First-principles data

formula  system  functional  Cp(centroid)–Mn–P [°]
gaseous MnCp(CO)2(PF3)  name: dicarbonyl(cyclopentadienyl)(trifluorophosphine)manganese  ωB97X-D3(BJ)  123